DFT results

Crystal & System & Method & Remark & d_min(O_ads-In_surf) [Å] & d_min(H···F) for O-H···F hydrogen bonds donated by the adsorbate [Å] & Largest C-O bond length change upon adsorption [Å] & Largest O-H bond length change upon adsorption [Å] & Largest C-H bond length change upon adsorption [Å] \\
\hline
acetic acid adsorbed on fluorinated bixbyite In2O3(111), with 10.1 F per nm² & coverage 0.56 per nm², intact & r2SCAN+rVV10 & one of several forms of this termination & 2.16 & 1.48 & -0.063 & 0.053 & -0.006 \\